monoclinic Cu3AgSb4 (copper silver antimonide) (Cm, No. 8) / DFT (PBEsol) / mean Ag–neighbor distance (9 nearest neighbors): 2.832 Å / mean Cu–neighbor distance (9 nearest neighbors): 2.792 Å